[DFT-r2SCAN] ZnAl2SiN4 in Cm: density ρ = 4.08 g cm⁻³, energy above the lowest-energy combination of other phases = 5 meV atom⁻¹, cohesive energy = 5.36 eV per atom
[DFT (LDA)] orthorhombic Nb3IrB4 in Pmmm, No. 47: density ρ = 10.07 g cm⁻³, energy above the lowest-energy combination of other phases = 57 meV atom⁻¹, DOS at the Fermi level = 0.50 per eV per atom
[DFT-r2SCAN] CsTi3O6 in Cmcm: density ρ = 3.75 g cm⁻³, energy above the lowest-energy combination of other phases = 34 meV atom⁻¹, cohesive energy = 6.27 eV per atom
[r2SCAN+U+rVV10] TaVO5 in C2/c: density ρ = 5.39 g cm⁻³, energy above the lowest-energy combination of other phases = 16 meV atom⁻¹
[DFT-r2SCAN] wurtsalt ZnZrN2: density ρ = 6.24 g cm⁻³, energy above the lowest-energy combination of other phases = -57 meV atom⁻¹, cohesive energy = 5.31 eV per atom
[DFT-r2SCAN] monoclinic NbSbO4 in Cc, No. 9: density ρ = 5.62 g cm⁻³, energy above the lowest-energy combination of other phases = 6 meV atom⁻¹, cohesive energy = 5.66 eV per atom; vs experiment: NbSbO4 (stibiocolumbite, Pna21): density 5.68 g/cm³
[r2SCAN+rVV10] cubic La3AlBr3 in Pm-3m, No. 221: density ρ = 4.89 g cm⁻³, energy above the lowest-energy combination of other phases = 3 meV atom⁻¹, cohesive energy = 4.48 eV per atom, DOS at the Fermi level = 0.22 per eV per atom
[DFT-r2SCAN] monoclinic RuTaO4 in C2/m, No. 12: density ρ = 8.53 g cm⁻³, cohesive energy = 6.41 eV per atom, DOS at the Fermi level = 0.142 per eV per atom
[r2SCAN+rVV10] trigonal KNa2Sc4Cu5Sn5 in P3m1, No. 156: density ρ = 4.88 g cm⁻³, energy above the lowest-energy combination of other phases = 69 meV atom⁻¹, cohesive energy = 3.84 eV per atom, DOS at the Fermi level = 0.38 per eV per atom
[DFT-r2SCAN] monoclinic Sr3Al2P4 in C2/c, No. 15: density ρ = 3.27 g cm⁻³, cohesive energy = 4.10 eV per atom
[r2SCAN+rVV10] Ca3Mg3Te2O12 in R3: density ρ = 4.26 g cm⁻³, energy above the lowest-energy combination of other phases = 69 meV atom⁻¹, cohesive energy = 5.06 eV per atom
[r2SCAN+rVV10] monoclinic ordered TaGa2.5Al0.5 in P2_1, No. 4: density ρ = 9.93 g cm⁻³, energy above the lowest-energy combination of other phases = 0 meV atom⁻¹, cohesive energy = 4.71 eV per atom, DOS at the Fermi level = 0.14 per eV per atom
[DFT-r2SCAN] monoclinic KSi8As3 in C2/m, No. 12: density ρ = 2.86 g cm⁻³, cohesive energy = 4.06 eV per atom
[DFT-r2SCAN] orthorhombic Ga2Al2GeSb2Te in P222, No. 16: density ρ = 4.74 g cm⁻³, energy above the lowest-energy combination of other phases = 11 meV atom⁻¹, cohesive energy = 3.26 eV per atom
[DFT-PBEsol] trigonal Ti2Fe3Sb in P-3m1, No. 164: density ρ = 8.20 g cm⁻³, energy above the lowest-energy combination of other phases = 51 meV atom⁻¹, DOS at the Fermi level = 0.56 per eV per atom
[r2SCAN+rVV10] La3InGa2N6 in Cc: density ρ = 6.96 g cm⁻³, cohesive energy = 5.17 eV per atom